## InGaZnO4 (amorphous, low density, 4.75 g/cm³), O atom (neighbours Ga at 1.82 Å (which has 4 O), Zn at 1.92 Å (4 O), In at 2.14 Å (6 O); 3.97 Å from the defect) at interstitial H (charge -1; as H on metal; nearest metals Zn at 1.7 Å, In at 1.8 Å, Zn at 2.9 Å, In at 3.2 Å and Ga at 3.3 Å)
HSE06 on r2SCAN geometries results
remark: such values missed their lab check; a learned potential made the glass; usually not the lowest form at this charge
¹⁷O quadrupole coupling constant (C_Q): 5.40 MHz
electric field gradient asymmetry parameter: 0.24